HSE06-D3(BJ)//r2SCAN+rVV10 run on hydroxylated monoclinic HfO2 (001) with a bridging OH density of 7.6 nm⁻², reaction O-H* + O-SiH3* → (O)2SiH2* + H2 (later ligand exchange; following O-H* + SiH3(NiPr2) → O-SiH3* + HNiPr2; the grafted Si is bonded to one O of the surface), 1.06 nm² surface cell finished: theoretical thin-slab band gap with surface states for the starting surface = 5.93 eV, E_HOMO (slab, vs. vacuum, before reaction) = -7.95 eV, slab ε_LUMO referenced to the vacuum level (before reaction) = -2.02 eV
HSE06 run on As vacancy near the heterointerface of In0.5Ga0.5P grown pseudomorphically on GaAs(001), 4.9 Å into the GaAs from interface 1, at a site bonded to 4 Ga, Fermi level at the VBM of GaAs, against grey As (remark: one site in one model; not checked against measurements) finished: ΔH_f (q = +3) = 3.17 eV, ΔH_f (q = +2) = 3.25 eV, ΔH_f (q = +1) = 3.00 eV, ΔH_f (q = 0) = 3.75 eV, ΔH_f (q = -1) = 4.40 eV
optB88-vdW//rev-vdW-DF2 run on reaction Co(CH3N(CH2)CH2CH2N(CH3)CH3)* → Co* + CH3N(CH2)CH2CH2N(CH3)CH3* on Al/Co-terminated CoAl(110) precovered with 4.4 AlCl per nm², 0.91 nm² surface supercell (remark: this method puts whole depositions too far uphill) finished: ΔE_r (each adsorbed species calculated separately) = 0.38 eV
HSE06 run on hexagonal lanthanum sesquioxide in P-3m1, (Hf_La–N_O) defect complex, charge +1, spin 1/2, on the O site with 6 La at a mean 2.73 Å, about C1 symmetry, nucleus: La with 6 O at 2.36 to 2.71 Å and 1 N at 2.75 Å, 2.75 Å from the atom with the most spin (remark: this charge is never the stable one; the isotropic part lacks core polarization) finished: ¹³⁹La Fermi contact hyperfine coupling = -12.1 MHz, ¹³⁹La dipolar hyperfine term A_dip (A∥ = A_iso + 2A_dip) = 1.72 MHz
r2SCAN with HSE06 band edges run on tritantalum pentanitride in Cmcm, Pd_i (remark: a lower state may be missing; such peaks were too low in GaN) finished: peak emission energy E_em for hole capture at charge 0 (if radiative) = 0.81 eV
r2SCAN+rVV10 run on tBuNH2 adsorbed on Si(111), with one H on each top Si atom, molecularly adsorbed at 0.87 per nm² finished: E_def(surface) = 0.01 eV, adsorbate preparation energy = 0.00 eV, interaction energy of adsorbate and substrate frozen in their adsorbed geometries = -0.26 eV, non-local van der Waals contribution to the adsorption energy = -0.20 eV
PBEsol on HSE06 geometries run on alpha-gallium mononitride, (Mn_Ga–O_N) defect complex, charge 0, spin 5/2, about Cs symmetry, nucleus: Ga with 4 N at 1.91 to 1.97 Å, 3.19 Å from the atom with the most spin, mean of 2 alike (remark: the isotropic part lacks core polarization) finished: isotropic hyperfine parameter a(⁶⁹Ga) = 12.9 MHz, dipolar hyperfine coupling T(⁶⁹Ga) (A∥ = A_iso + 2T) = 0.74 MHz
HSE06 run on alpha-aluminum(III) oxide, (F_O–Ge_Al) defect complex, charge +1, spin 1/2, about C1 symmetry, nucleus: O with 3 Al at 1.86 to 1.98 Å and 1 Ge at 2.09 Å, 2.09 Å from the atom with the most spin (remark: this charge is never the stable one) finished: ¹⁷O A_iso = -56.5 MHz, anisotropic part b of the ¹⁷O hyperfine interaction (A∥ = a_iso + 2b) = -13.5 MHz, nuclear quadrupole coupling constant of ¹⁷O = 2.65 MHz, η_EFG = 0.48, spin-up minus spin-down electron count in the atom's Voronoi cell = 0.080 electrons, s-orbital spin population in the atom's PAW sphere = 0.007 electrons
r²SCAN run on Pca2₁ Hf0.5Zr0.5O2 with 12.5% Gd on cation sites, compensated by vacancies on 3.12% of O sites, film orientation (001), biaxial strain -2%, one Hf14Zr14Gd4O62 SQS, switching path: uniform, via Pbcm, oxygen through the cation planes (remark: not checked against measurements) finished: polarization reversal barrier = 180.8 meV per formula unit, energy of the switched state relative to the initial state, with the dopant sites unchanged = 27.7 meV per formula unit, ferroelectric polarization P_s along c, half of the total reversal 2P_s = 70.6 μC/cm2
r2SCAN on HSE06 geometries run on h-boron nitride in P63/mmc, (Si_B–Vac_N) defect complex, at the measured lattice, charge +1, spin 1/2, about C2 symmetry, nucleus: N with 2 B at 1.44 to 1.47 Å and 1 Si at 1.71 Å, 2.83 Å from the atom with the most spin, mean of 2 alike (remark: in a test radical the isotropic part was over 25% off the all-electron value) finished: ¹⁴N Fermi contact hyperfine constant = 6.35 MHz, dipolar hyperfine coupling T of ¹⁴N (A∥ = A_iso + 2T) = 1.56 MHz
PBEsol run on diffusion of the pair of substitutional Cl and a vacancy on Si sites along the coincidence interface of tetragonal MoSi2(110) with Ti-terminated TiN(111), 4:9 coincidence cell, rotation angle 0.1°, TiN strained by 0.9% and 0.6% (remark: the same calculation in r2SCAN missed its lab check; an idealized interface) finished: segregation energy relative to the same defect in bulk MoSi2 (negative = favourable) = -2.32 eV
optB88-vdW//rev-vdW-DF2 run on AlCpI2 adsorbed on Al/Cu-terminated θ-CuAl2(101) (remark: the same calculation in rev-vdW-DF2 missed its lab check on binding energies) finished: adsorption free energy in the harmonic approximation at 200 °C and 10 Pa = -0.69 eV, adsorption free energy in the harmonic approximation at 300 °C and 10 Pa = -0.42 eV, adsorption free energy in the harmonic approximation at 400 °C and 10 Pa = -0.15 eV
rev-vdW-DF2 run on (10-10) surface of AlN with one NH2 group bonded to each outermost aluminum and one hydrogen atom to each outermost nitrogen, band of the scissor of NH2 bonded to Al (the lower in wavenumber of 2 such; 2 modes per cell) at the reacting site after the step N-H* + N-Hf(NH2)3* → (N)2Hf(NH2)2* + NH3 (earlier: HfCl4 binds at N-H and loses Cl as HCl, then NH3 replaces the grafted group's Cl with NH2, releasing HCl (three times)), 0.9 nm² supercell (remark: not checked against measurements; the product may have lower forms) finished: infrared intensity I_⊥ (per cell, field perpendicular to the surface plane) = 38 km/mol
r2SCAN+rVV10 run on non-crystalline Si3N4 with areal densities of 4.3 fluorine atoms/nm² and 4.3 NH groups/nm², etch step (*N)2(*NH)SiF + H2O(g) → (*N)(*NH)SiF(OH) + *NH (H2O breaking the Si-N back bond (to *N)), 1.16 nm² slab cell, reaction at the Si with starting bonds of 1.59 Å to F and 1.69, 1.80 and 1.84 Å to N, of which the 1.84 Å one is cleaved (remark: its edge-sharing tetrahedra may be unusually reactive; one patch of a glass that a learned potential made; one site of one small amorphous model; the surface is metastable, as it has a lower form) finished: final-state length of the newly formed Si–O bond = 1.63 angstrom, final-state length of the newly formed N–H bond = 1.02 angstrom
r2SCAN+rVV10 run on α-cristobalite SiO2(101) surface with 4.9 single silanol groups/nm², reaction O-AlEt2* + H2 → O-AlHEt* + C2H6 (co-reactant's ligand exchange; following O-H* + AlEt3 → O-AlEt2* + C2H6; the grafted Al is bonded to one O and one OH of the surface), 1.63 nm² surface cell (remark: charges from the smooth valence density) finished: transition-state Bader charge of the reacting aluminum atom = 2.36 e, transition-state Bader charge of the reacting carbon atom = -0.49 e
r²SCAN run on titanium disilicide in Cmcm, argon trapped by the titanium vacancy, Ar adjacent to 10 Si and 2 Ti finished: shortest Ar-Si interatomic distance = 2.61 angstrom, shortest Ar-Ti interatomic distance = 3.29 angstrom, distance from Ar to the nearest ideal Ti lattice site (vacant) = 0.07 angstrom
harmonic transition-state theory on r2SCAN+rVV10//rev-vdW-DF2 run on CHNH* → HCN* + H* step on Al-terminated D0₂₃-ZrAl3(110) (remark: the same calculation in rev-vdW-DF2 missed its lab check on barriers) finished: decadic logarithm of the forward rate coefficient in s⁻¹ at 200 °C = 1.1, decadic logarithm of the forward rate coefficient in s⁻¹ at 300 °C = 3.3, decadic logarithm of the forward rate coefficient in s⁻¹ at 400 °C = 4.8, log10 k_b (s⁻¹ per site, unit coverages) at 300 °C = 3.4
HSE06 on r2SCAN geometries run on amorphous gallium-zinc oxide (2:1 Ga:Zn), O atom (bonded to 1 Ga and 2 Zn; 3.15 Å from the defect) at an O vacancy holding one H (charge +1; as H on metal; the missing O was bonded to 2 Ga and 1 Zn; nearest metals Ga at 1.7 Å, Zn at 3.0 Å, Ga at 3.0 Å, Ga at 3.2 Å and Ga at 3.5 Å) (remark: such values missed their lab check; a learned potential made the glass; includes a lasting rearrangement of the glass) finished: ¹⁷O quadrupolar coupling constant C_Q = 5.83 MHz
ωB97M-V/SMD//B3LYP-D4 with 12 explicit outer waters and a learned potential's vibrations run on aqueous conversion of [Ta(C2O4)2(OH)2(H2O)]⁻ (capped octahedral, singlet, ligand bound by 4 carboxyl O) to [Ta(C2O4)2(OH)2]⁻ (octahedral, singlet, ligand bound by 4 carboxyl O), balanced by liquid water; ligand, in any protonation state: oxalate (remark: not checked against measurements; unsure by about 10 kJ/mol) finished: standard ΔG at 25 °C = 14.0 kJ mol⁻¹
r2SCAN on HSE06 geometries run on hafnium zirconate in Pc, Co_Hf, polar orthorhombic phase, Hf and Zr in alternate (001) planes, charge 0, spin 5/2, about C1 symmetry, nucleus: O with 1 Co at 2.05 Å, 2 Zr at 2.13 to 2.25 Å and 1 Hf at 2.26 Å, 2.05 Å from the atom with the most spin (remark: a lower, rearranged state exists; in a test radical the isotropic part was over 25% off the all-electron value) finished: ¹⁷O A_iso = -12.6 MHz, anisotropic part b of the ¹⁷O hyperfine interaction (A∥ = a_iso + 2b) = -4.55 MHz
HSE06 ΔSCF on r2SCAN+rVV10 geometries run on bare anatase TiO2(101), S atom (bonded to 2 C, and to Ti of the surface) of intact adsorbed thiophene, coverage 0.86 per nm² (remark: not checked against measurements) finished: core-level S 2p3/2 binding-energy shift (relative to S bonded to 2 C in gaseous thiophene) = -0.31 eV
TASK on r2SCAN geometries run on rutile GeO2 (P42/mnm) with Mo on 6.25% of the Ge sites (2.2×10²¹ cm⁻³), periodic array of neutral dopants, at the undoped r2SCAN lattice, no spin-orbit coupling (remark: not checked against measurements) finished: theoretical average energy of the lowest majority-spin Mo d gap state above the VB edge = 1.27 eV, theoretical bottom of the lowest majority-spin Mo d level in the gap (above the valence band edge) = 1.18 eV, theoretical top of the lowest in-gap Mo d level in the majority-spin channel, above the VBM = 1.35 eV, filling of the lowest majority-spin Mo d level in the gap = 100 %, share on Mo of the lowest majority-spin Mo d level in the gap = 80 %
r²SCAN run on Ga dangling bond with two As and one O back-bond near the Al2O3/cation-terminated In0.5Ga0.5As(001) interface, 0.5 Å into the In0.5Ga0.5As from interface 2, the lower cation-terminated (001) face of In0.5Ga0.5As against Al2O3, total charge -1, reaction: Ga-H → H in one of that atom's back bonds (remark: one path at one site in one model; the bonds that change differ from those named; only H's modes are counted; not checked against measurements) finished: zero-point vibrational energy (ZPVE) correction to the forward barrier height, with H = -0.080 eV, zero-point energy correction to the forward activation energy, with deuterium = -0.056 eV, ZPE correction to the reverse activation energy (H) = -0.086 eV, ZPE(transition state) − ZPE(final state) for deuterium = -0.061 eV, ΔZPE of reaction for H = 0.006 eV, ZPE(final state) − ZPE(initial state), D isotope = 0.004 eV
optB88-vdW//rev-vdW-DF2 run on reaction O2* → 2 O* on Ir(211) precovered with 1.6 MeCp per nm², 1.82 nm² surface supercell (remark: the same calculation in rev-vdW-DF2 missed its lab check on clean surfaces' barriers; no saddle was found on the path; the clean surface's value is doubtful; the clean surface's cell may differ in width) finished: adsorbate-induced change in the proposed pathway's maximum energy with respect to the clean surface (gas reference) = -0.11 eV
r2SCAN-D4/SMD//B3LYP-D4 run on aqueous cleavage of the Sn-O bond of Sn(CH3)2(OH)-OSn(OH)2CH3 (a cluster model of a tin-oxo resist) by water, pure-water hydrolysis, 3 explicit water molecules added (remark: this method missed its lab check; rough, as its top isn't a saddle; the metal has fewer neighbors than in many solids, so may react far more easily than its film; the metal may hold too few waters; ωB97M-V's barriers on metals are below measured ones; forms with a further bridge, which can be much lower, were left out) finished: effective activation Gibbs energy at 25 °C (maximum rise above the lowest preceding minimum, reactants included) = 27.6 kJ mol⁻¹, log10 of the Eyring rate constant per bond (s⁻¹) in pure water at 25 °C = 8.0
PBEsol on HSE06 geometries run on m-zirconium(IV) oxide, (C_O–Ca_Zr) defect complex, charge -1, spin 1/2, on the O site with 3 Zr at a mean 2.09 Å, about C1 symmetry, nucleus: Zr with 7 O at 2.05 to 2.27 Å, 3.13 Å from the atom with the most spin (remark: the isotropic part lacks core polarization) finished: ⁹¹Zr dipolar hyperfine term T (A∥ = a_iso + 2T) = -2.46 MHz
PBEsol on HSE06 geometries run on cubic yttrium sesquioxide in Ia-3, Zn_Y, charge +1, spin 1, on the Y site with 6 O at a mean 2.28 Å, about C2 symmetry, nucleus: Y with 6 O at 2.21 to 2.34 Å, 2.34 Å from the atom with the most spin, mean of 2 alike (remark: a lower, rearranged state exists) finished: spin-up minus spin-down electron count in the atom's Voronoi cell = -0.006 electrons
r2SCAN+rVV10 with HSE06 band edges run on Ge4S3Se in P-1, Rh_Ge, ordered alloy, 2i site coordinated by 2 S and 1 Se, mean distance 2.48 Å (remark: less sure for a partly filled d or f shell; a charge may not be stable) finished: triple acceptor level (3-/2-) above E_v = 1.22 eV, triple acceptor level (3-/2-) below E_c = 0.40 eV
r2SCAN on r2SCAN+rVV10 geometries run on SnO2 glass, one He atom, guest in the most stable position of one cell, its centre 2.41 Å from the nearest atom of the empty glass, nearest guest–host pair He–O at 2.47 Å (remark: not checked against measurements; a learned potential made the glass) finished: solution energy (relative to the free gas, negative if bound) = 0.18 eV
binary-encounter-Bethe (BEB) theory on G0W0 levels//ωB97X-D3(BJ) run on gaseous YCl2(OEt), name: dichloro(ethoxo)yttrium (remark: not checked against measurements) finished: maximum total electron ionization cross section σ_max = 18.9 Å², electron kinetic energy at the ionisation cross-section peak (E_peak) = 72 eV
r²SCAN run on amorphous indium-gallium oxide (2:1 In:Ga), In atom (bonded to 4 O and 1 H; to 6 O without the defect; 1.93 Å from the defect) at interstitial H (charge -1; as H on metal; nearest metals In at 1.8 Å, In at 1.9 Å, In at 2.9 Å, In at 3.0 Å and Ga at 3.7 Å) (remark: such values missed their lab check, which had only other elements; a learned potential made the glass; usually not the lowest form at this charge) finished: ¹¹⁵In quadrupolar coupling constant C_Q = -191 MHz, quadrupolar asymmetry = 0.41
optB88-vdW on rev-vdW-DF2 geometries run on uncoated wurtzite-phase ZnO (10-10), ordered monolayer of the thiol C11H24OS (R-SH → RS* + H*, R = 11-hydroxyundecyl, H* on a surface anion), molecules packed at 4.47 per nm², 3 to a cell (remark: this kind of calculation missed its lab check; such changes were mostly too negative) finished: coating-induced vacuum level shift without band bending = -0.91 eV